Computed values

## CdP2SnS6 (R-3), R-3 configuration, 100% heteroatomic pairs
LDA results
me*: 0.47 m_e

## GeSi3 (Pmm2), at 4 gigapascals
r2SCAN results
remark: doubtful
me*: 0.33 m_e

## PbCO4 (I4_1md)
r2SCAN results
remark: doubtful: the gap is so narrow that the bands may be inverted
me*: 0.35 m_e

## ZrGeO4 (P-4m2)
PBEsol results
me*: 0.24 m_e

## MoSSe (P3m1), ε_biax = +1.5% in the (0001) plane, all other strains zero
PBE+D3(BJ) results
me*: 0.60 m_e

## GeSc4Te7 (P-3m1)
optB88-vdW results
me*: 0.63 m_e

## Al2Mg3O6 (R3m), ε_biax = +1.6% in the (0001) plane, all other strains zero
PBEsol results
me*: 0.33 m_e

## TaScO4 (Cmc2_1), at 6 gigapascals
PBEsol results
remark: doubtful
me*: 1.88 m_e

## SiGe (P-3m1)
LDA results
me*: 0.22 m_e

## Ag2CO3 (C2/m), at 2.5 gigapascals
r2SCAN results
me*: 0.49 m_e

## AlInN2 (P-4m2)
PBE+D3(BJ) results
me*: 0.16 m_e

## InGaSSe (P-6m2)
PBEsol+D3(BJ) results
me*: 0.10 m_e

## TiZrO4 (Pmn2_1), under biaxial strain of +2% in the (001) plane
PBEsol results
me*: 0.92 m_e

## MoWS2Se2 (Pm), under biaxial strain of -3% in the (001) plane
LDA results
remark: doubtful
me*: 0.47 m_e

## HgSiNP (P3m1)
rSCAN results
me*: 0.12 m_e

## AlIn3O6 (R3)
LDA results
me*: 0.21 m_e